Computed values

With r2SCAN, we obtain for TbInSe2 (R-3m) an incompressibility of 41 GPa. Calculations on Zr4Be2Al2C7 (zirconium beryllium aluminum carbide) (#164) with r2SCAN yield a crystal density of 4.90 g/cm³, an energy above the convex hull of competing phases of 260 meV/atom, a cohesive energy of 6.46 eV per atom and a density of states at the Fermi level of 0.15 per eV per atom. Calculations on N7O4Si9 (#4) with r2SCAN yield a crystal density of 2.74 g/cm³, an energy above the convex hull of competing phases of 32 meV/atom and a cohesive energy of 6.01 eV per atom. Calculations on Nb3Sn2B4 (Cmmm) with r2SCAN yield a magnetic moment per atom of 0.00 μ_B/atom.